DFT results

transition-state theory on ωB97M-V//PBE0-D3(BJ) predicts that the gas-phase reaction TiCl3(NHEt) → TiHCl3 + HN=CHMe (remark: not checked against measurements; the saddle lies below the separated products) has a log10 of the high-pressure rate constant in s⁻¹ (200 °C) of -7.5, a log10 of the high-pressure rate constant in s⁻¹ (300 °C) of -3.9 and a log10 of the high-pressure rate constant in s⁻¹ (400 °C) of -1.4.
LAK predicts that interstitial N in a stack of orthorhombic Hf0.5Zr0.5O2 between TiN(111) electrodes (1.4 Å from the outermost atomic plane of the electrode at interface 1, 6.3×10¹³ cm⁻²) (remark: one site in one model) has a number of Bader electrons that the electrode gains from the defect of -1.04 and a Bader charge of the N atom of -1.88 e.
r2SCAN predicts that a Nb dopant on a Si site (Nb_Si) in beta-N₄Si₃ (spin magnetic moments of 1 and 0 μB in charge states -2 and -3, respectively) (remark: one charge is never the lowest (negative U); one vibration describes it poorly; one charge would lose its carrier to a band; such values missed their lab check) has a Huang Rhys factor (charge -2, from the geometry of charge -3) of 35, an effective phonon energy (charge -2, along the -2/-3 configuration coordinate) of 50 meV, a Huang Rhys factor (charge -3, from the geometry of charge -2) of 20, an effective phonon energy (charge -3, along the -2/-3 configuration coordinate) of 40 meV and an emission width at 0 K (hole capture at charge -3) of 0.44 eV.
transition-state theory on r2SCAN+rVV10 predicts that tricarbonyl(2,3-dimethylbutadiene)ruthenium adsorbed on a full inhibitor layer of bis(dimethylamino)dimethylsilane (bound by SiMe2(NMe2)2 → SiC4H12N* + C2H6N*; 1.1 per nm²) on bare TiN(100) (1.78 nm² cell) (remark: not checked against measurements; with estimated vibrations) has a Arrhenius activation energy of molecular desorption (250 °C) of 1.08 eV, a log10 of the prefactor of molecular desorption in s⁻¹ (250 °C) of 20.4, a log10 of the rate constant of molecular desorption in s⁻¹ (150 °C) of 7.5, a log10 of the rate constant of molecular desorption in s⁻¹ (250 °C) of 10.0 and a log10 of the rate constant of molecular desorption in s⁻¹ (350 °C) of 11.7.
HSE06 gives F on O's site next to interstitial H in monoclinic ZrO2 in P21/c (in its lowest form at each charge) (remark: the pair may not be bound; not checked against measurements) a transition level above the valence band top at a hydrostatic volume change of -1.5% (+2/0) of 3.800 eV, a transition level above the valence band top at a hydrostatic volume change of +1.5% (+2/0) of 3.801 eV, a transition level above the valence band top at +2% biaxial strain in the (001) plane (+2/0) of 3.775 eV, a transition level above the valence band top at -1% strain under uniaxial stress along [100] (+2/0) of 3.826 eV and a transition level above the valence band top at +1% strain under uniaxial stress along [100] (+2/0) of 3.759 eV.
HSE06 gives an adatom of Ag on free-standing monolayer 2H-MoSe2 (remark: such sites, shapes and spins missed their lab check) a height of the Ag atom above the sheet's outer atomic plane (charge 0) of 2.22 Å, a Bader charge of the Ag atom (charge 0) of 0.18 e, a net spin moment (charge -1) of 0.0 μB, a distance from the Ag atom to its nearest neighbour, Se (charge -1) of 2.90 Å, a height of the Ag atom above the sheet's outer atomic plane (charge -1) of 2.25 Å and a Bader charge of the Ag atom (charge -1) of -0.03 e.
HSE06 gives a Nb dopant on a Si site (Nb_Si) in N₂OSi₂ in Cmc2₁ (remark: this method missed its lab check on levels) a zero phonon line (electron capture at charge +1) of 3.46 eV, a relaxation energy (electron capture at charge +1) of 0.92 eV, a mean phonon energy (electron capture at charge +1) of 110 meV, a lower bound on the Huang Rhys factor (electron capture at charge +1) of 8.3, a classical barrier to nonradiative capture (electron capture at charge +1) of 1.76 eV and an emission peak if radiative (electron capture at charge +1) of 2.54 eV.
PBEsol gives anatase TiO2 with 2 Al for Ti and 1 O vacancy in 8 formula units (lowest arrangement found, stress-free) (remark: the same calculation in r2SCAN+rVV10 missed its lab check; a lower form of the rutile cell exists; the anatase cell is partly reconstructed; a lower form of the anatase cell exists; these methods wrongly put other TiO2 phases below rutile) an energy relative to the rutile phase of -65.5 meV per formula unit.
ωB97X-D3(BJ) predicts that gaseous BMe2Cl⁺ (doublet, cation of: chlorodimethylborane) has a Hirshfeld charge on the B atom of 0.28 e, a Hirshfeld charge on each methyl ligand of 0.28 e, a Hirshfeld charge on the Cl atom of 0.17 e, a Hirshfeld spin population on the B atom of 0.17, a Hirshfeld spin population on each methyl ligand of 0.35 and a Hirshfeld spin population on the Cl atom of 0.12.
r2SCAN+rVV10 predicts that the reaction Ru(chd)(CO)3 → Ru(chd)(CO)2* + CO (Ru(chd)(CO)3 = tricarbonyl(1,3-cyclohexadiene)ruthenium) on non-crystalline TiO₂ with 4.1 surface OH groups per square nanometer (supercell area of 1.46 nm²) (remark: this method missed its lab check on barriers; a lower path may exist; one patch of a glass that a learned potential made) has an activation barrier (from the adsorbed state) of 1.67 eV and a transition-state energy (relative to the separated reactants) of 0.74 eV.
PBEsol ΔSCF on HSE06 geometries predicts that an O atom (bonded to 2 Si at 1.65 to 1.66 Å with an angle of 156°; 1.9 Å from the defect's centre; at the interface) at a Si vacancy (charge 0; 0.6 Å into the Si from the interface) in a stack of SiO₂ on (001) silicon (model 3) (remark: atoms' shifts narrowly missed their lab check; one small model of the interface; includes a wider rearrangement of the stack; atoms move off their sites) has a core-level O 1s binding-energy shift (relative to the mean line inside the amorphous SiO2 without the defect) of -1.07 eV, an initial-state part of the O 1s shift (relative to the mean line inside the amorphous SiO2 without the defect) of 0.24 eV and a final-state (screening) part of the O 1s shift (relative to the mean line inside the amorphous SiO2 without the defect) of -1.31 eV.
r2SCAN gives a Zn atom (neighbours O at 1.93, 1.95 and 2.06 Å; H at 1.71 Å; nearest metal Zn at 2.97 Å; 1.71 Å from the defect) at an O vacancy holding one H (charge -1; as H on metal; the missing O was bonded to 1 In and 3 Zn; nearest metals Zn at 1.8 Å, Zn at 2.1 Å, In at 2.2 Å, Zn at 2.4 Å and Zn at 3.3 Å) in amorphous In-Zn oxide (In:Zn = 1:1) (remark: such values missed their lab check; a learned potential made the glass; it may ionize in a larger cell; metals trap two of the electrons, and in HSE06 such forms are almost never as stable as charge +1) a quadrupole coupling C_Q of ⁶⁷Zn of -17.3 MHz and a field-gradient asymmetry η of 0.83.
HSE06 + Boltzmann transport with a constant relaxation time predicts that SrNi2Ge in P63/mmc (r2SCAN structure) (remark: the same calculation in r2SCAN missed its lab check on Hall coefficients for a constant mean free path; so anisotropic that a polycrystal's value can lie far from the mean) has an ordinary weak-field Hall coefficient at 295 K (negative if electron-like) (field along a) of -1.05 ×10⁻¹⁰ m³/C, an ordinary weak-field Hall coefficient at 295 K (negative if electron-like) (field along c) of 1.07 ×10⁻¹⁰ m³/C and an ordinary weak-field Hall coefficient at 295 K (negative if electron-like) (averaged over directions) of -0.344 ×10⁻¹⁰ m³/C.
harmonic transition-state theory on optB88-vdW//rev-vdW-DF2 gives H–O bond cleavage in adsorbed OH on Ir(211), leaving H* and O* (remark: the same calculation in rev-vdW-DF2 missed its lab check on barriers) a log10 of the forward rate constant in s⁻¹ (200 °C) of 3.9, a log10 of the forward rate constant in s⁻¹ (300 °C) of 5.4, a log10 of the forward rate constant in s⁻¹ (400 °C) of 6.5 and a log10 of the backward rate constant in s⁻¹ (300 °C, per site at unit coverages) of 2.3.
transition-state theory on ωB97M-V//r2SCAN+rVV10 predicts that the ligand transfer O* + Hacac → O-H* + acac*, which hands acac to a top Y atom (originally bonded to 5 O) on (111)-oriented bixbyite Y₂O₃ with a clean surface (cell area 1.94 nm²) (remark: not checked against measurements; a lower path may exist) has a log10 of the rate constant of crossing the barrier in s⁻¹ (from the adsorbed state, 150 °C) of 11.5, a log10 of the rate constant of crossing the barrier in s⁻¹ (from the adsorbed state, 250 °C) of 11.8 and a log10 of the rate constant of crossing the barrier in s⁻¹ (from the adsorbed state, 350 °C) of 12.0.
ωB97M-V//ωB97X-D3(BJ) predicts that the abstraction TiF₄(g) + SiCl₃(g) → TiF₃(g) + SiCl₃F(g) (remark: this method missed its lab check on transition metals' reaction enthalpies) has a reaction enthalpy at 298 K of -112.8 kJ/mol, a Gibbs energy of reaction at 100 °C and 1 bar of -115.2 kJ/mol, a Gibbs energy of reaction at 200 °C and 1 bar of -115.6 kJ/mol, a Gibbs energy of reaction at 300 °C and 1 bar of -116.0 kJ/mol and a Gibbs energy of reaction at 400 °C and 1 bar of -116.3 kJ/mol.
HSE06 on r2SCAN+rVV10 geometries predicts that a freestanding HfO₂ membrane with (011) faces and 8 cation layers, derived from the polar oIII polymorph (Pca2_1) (polar axis c, with 1 × (O²⁻ added on the positive face and O²⁻ taken off on the negative face) per 37 Å² cell) (remark: not checked against measurements; it may have no barrier to the lower form; only metastable) has a vacuum level at the polarization's positive face minus that at its negative face of 1.81 eV.
HSE06 ΔSCF on r2SCAN geometries gives a defect pair of a P dopant on a N site and a B dopant on a Ga site (P_N–B_Ga) in alpha-GaN (charge 0, atom: Ga with 3 N at 1.93 to 1.94 Å and 1 P at 2.23 Å, 2.2 Å from the defect) (remark: such values missed their lab check, which had only other elements) a core-level Ga 2p binding-energy shift (relative to the perfect crystal) of -0.19 eV.
LAK on r2SCAN geometries gives an In atom (bonded to 6 O; 2.72 Å from the defect) at interstitial H (charge +1; as a hydroxyl; nearest metals Ga at 2.3 Å, Ga at 2.6 Å, In at 2.7 Å, Ga at 2.9 Å and Ga at 3.1 Å) in underdense amorphous InGaZnO₄ of density 4.75 g/cm³ (remark: such values missed their lab check, which had only other elements; a learned potential made the glass; includes a lasting rearrangement of the glass) a quadrupole coupling C_Q of ¹¹⁵In of -64 MHz.
r2SCAN on r2SCAN+rVV10 geometries gives a C atom (bonded to 3 H and C; one of 4 alike) of intact adsorbed SiH3(NiPr2) on 0.5 ML O(3-fold hollow)/Mo(110)-(2×1) (adsorption density 0.89 nm⁻²) (remark: at best metastable, as a reacted form is lower) a Bader charge of C (ground state) of 0.08 e and a range of the initial-state C 1s shifts over the like atoms (highest less lowest) of 0.25 eV.
r2SCAN gives an O atom (bonded to 1 Ga and 3 Zn; 2.76 Å from the defect) at an O vacancy holding one H (charge -1; as H on metal; the missing O was bonded to 1 Ga and 3 Zn; nearest metals Zn at 1.5 Å, Zn at 1.6 Å, Zn at 1.8 Å, Zn at 2.0 Å and Zn at 3.3 Å) in a-Ga-Zn-O (cation ratio Ga:Zn = 1:2) (remark: such values missed their lab check; a learned potential made the glass; metals trap two of the electrons, and in HSE06 such forms are almost never as stable as charge +1) a quadrupole coupling C_Q of ¹⁷O of -1.91 MHz and a field-gradient asymmetry η of 0.89.
r2SCAN gives an O atom (bonded to 4 In; 3.00 Å from the defect) at an O vacancy holding one H (charge +1; as H on metal; the missing O was bonded to 3 In; nearest metals In at 2.1 Å, In at 2.3 Å, In at 2.6 Å, In at 2.9 Å and In at 3.3 Å) in amorphous InGaZnO_x (In/Ga/Zn molar ratio 5/1/6) (remark: such values missed their lab check; a learned potential made the glass) a quadrupole coupling C_Q of ¹⁷O of -1.62 MHz and a field-gradient asymmetry η of 0.51.
ωB97X-D3(BJ) gives gaseous B(OEt) (name: ethoxoboron) a Hirshfeld charge on the B atom of -0.04 e and a Hirshfeld charge on the ethoxo ligand of 0.04 e.
rev-vdW-DF2//r2SCAN+rVV10 gives the etch step (*Si)2(*SiI)SiI + I(g) → (*Si)2SiI2 + *SiI• (I• breaking the Si-Si dimer bond) on dimer-reconstructed Si(100)-(2×1) surface with each dimer atom capped by one I (cell area 1.18 nm²) (remark: r2SCAN+rVV10 missed its lab check on barriers; a higher saddle may lie on the way; includes the strain of a crowded layer; semilocal DFT tends to lower or remove radicals' barriers; the saddle may be that of another motion; without the halogen atom's spin-orbit coupling) a transition-state energy (relative to the separated reactants) of 0.85 eV.
scalar-relativistic Hartree-Fock predicts that a pair of neutral Ba and Au atoms in vacuum (vs. E_cm, classical scattering on the repulsive part of V(r), lowest state found) (remark: not checked against measurements) has a momentum-transfer cross section (at 100 eV) of 5.93 Å², a momentum-transfer cross section (at 300 eV) of 3.93 Å², a momentum-transfer cross section (at 1000 eV) of 2.32 Å² and a momentum-transfer cross section (at 3000 eV) of 1.30 Å².
B2GP-PLYP-D3(BJ)//ωB97X-D3(BJ) predicts that fragmentation of the vapor-phase tetrahydrofuran complex GaBr₃(C4H8O) on electron capture into Br⁻ and GaBr₂(C4H8O) (thf: tetrahydrofuran) (remark: not checked against measurements) has a thermochemical threshold energy at 0 K of 0.65 eV.
RPBE on rescaled rev-vdW-DF2 geometries predicts that substitutional O at the Co site 0.1 Å below the Co/Si-terminated CoSi(100) surface (O does not stay on-site when relaxed) (remark: the same calculation in rev-vdW-DF2 missed its lab check on pure metals) has a segregation energy (from the like site 4.3 Å deep, negative if this site is favored) of -3.20 eV.
r2SCAN predicts that vacancy-assisted diffusion of substitutional F on O sites in rock-salt MgO (path: the lowest for long-range travel, charge +1) (remark: a doubtful electronic state; not checked against measurements) has a migration barrier of 4.00 eV.
B2GP-PLYP-D3(BJ)//ωB97X-D3(BJ) predicts that Br⁻ formation from gaseous SiClBr₃ by electron-induced ion-pair dissociation, leaving SiClBr₂⁺ (remark: not checked against measurements) has a thermochemical threshold energy at 0 K of 8.18 eV.
HSE06 ΔSCF on r2SCAN geometries predicts that an O atom (of a hydroxyl; neighbours In at 2.10 Å (which has 5 O), In at 2.13 Å (5 O); H at 1.014 Å; 1.01 Å from the defect) at interstitial H (charge -1; as a hydroxyl; nearest metals In at 2.4 Å, In at 2.4 Å, In at 2.5 Å, In at 2.9 Å and Ga at 3.0 Å) in amorphous In-Ga-Zn oxide (In:Ga:Zn = 4:1:1) (remark: a learned potential made the glass; metals trap two of the electrons, and in HSE06 such forms are almost never as stable as charge +1; includes a lasting rearrangement of the glass; without the cell's charged background, about 0.2 eV higher per unit of positive charge) has a core-level O 1s binding-energy shift (relative to its element's mean in the defect-free film) of 1.22 eV.
transition-state theory on HSE06-D3(BJ)//r2SCAN+rVV10 predicts that the reaction O-H* + Ru(chd)(CO)3 → O-Ru(CO)3(chd·H)* (Ru(chd)(CO)3 = tricarbonyl(1,3-cyclohexadiene)ruthenium) at a full inhibitor layer of (dimethylamino)trimethylsilane (bound by SiMe3(NMe2) + H* → SiC3H9* + C2H7N; 0.7 per nm²) on methylated amorphous SiO2 (a model of SiOCH), with 2.8 Si-CH3 and 1.4 OH per nm² (1.45 nm² cell, gas at 10 Pa) (remark: not checked against measurements; from a constrained structure, not a true saddle; one patch of a glass that a learned potential made; the slab may have a lower form; with estimated vibrations) has a log10 of the rate constant of the reaction from the adsorbed state in s⁻¹ (250 °C) of -28.2.
binary-encounter-Bethe (BEB) theory on Hartree-Fock orbitals with an ωB97M-V threshold gives gaseous SiH(OH) (name: hydrido(hydroxo)silicon) (remark: not checked against measurements) a total electron-impact ionization cross section at 70 eV of 5.57 Å², a total electron-impact ionization cross section at 100 eV of 5.32 Å², a total electron-impact ionization cross section at 200 eV of 4.14 Å², a total electron-impact ionization cross section at 500 eV of 2.40 Å² and a total electron-impact ionization cross section at 1000 eV of 1.45 Å².